Calculated properties

| formula | symmetry | case | theory | remark | substitution energy [eV] |
|---|---|---|---|---|---|
| VPdTe4 | - | iron-for-vanadium substitution in a sheet, 1 in every 6 substituted | SevenNet-0 (machine-learned potential) | - | 0.64 |
| Sn5Ge7 | P3m1 | Bi substituting for Ge (site 1 of 7), 1 in 21 | MS1 | doubtful: it includes the strain energy of another functional's geometry | 0.53 |
| Ca2Zn7In | C222, #21 | copper-for-zinc substitution (site 3 of 5), 1 in every 21 substituted | r2SCAN+D3(BJ) | - | 0.37 |
| Rh2In2Sn | P4/mbm, #127 | silicon-for-tin substitution, 1 in every 6 substituted | PET-MAD-S 1.6 (machine-learned potential) | - | -0.43 |